Calculated properties

Co4CuIn3 in P3m1 by r²SCAN → volume 15.5 Å^3/atom
CoNi$_{4}$Al$_{5}$ in No. 156, -2.4% isotropic strain within the (0001) plane by MACE-MPA-0 (machine-learned potential) → volume 12.4 Å^3/atom
PdNiSn$_{2}$ in No. 99 by r²SCAN → volume 18.0 Å^3/atom
Ru$_{5}$Co$_{2}$Ni in No. 166 by GGA-PBEsol → volume 12.5 Å^3/atom